Formula  Symmetry  Case  Theory  Result
TlScLi2S2Se2  P1  -  TASK  effective mass of electrons 0.70 m_0
CdPb3S4  C2/m  -  PET-OMAD-S (machine-learned potential)  modulus of rigidity (Hill average) 23.71 GPa; VRH-averaged elastic modulus E 62.41 GPa; Poisson's ratio (Voigt–Reuss–Hill average) 0.316; longitudinal acoustic velocity (polycrystalline average) 3.449 km s⁻¹; transverse wave speed c_T in a polycrystalline solid 1.788 km s⁻¹; Debye temperature derived from elastic moduli 206.2 K
YNi3Cu2  P6/mmm  +1.5% biaxial strain in the (0001) plane, other dimensions held  LDA  electronic density of states near the Fermi level (within about 0.2 eV) 0.706 states/eV per atom
AuYP  P-6m2  -  r2SCAN  bulk resistivity × MFP, basal plane 16.23 10⁻¹⁶ Ω m²; product of resistivity and electron mean free path along the c direction 13.29 10⁻¹⁶ Ω m²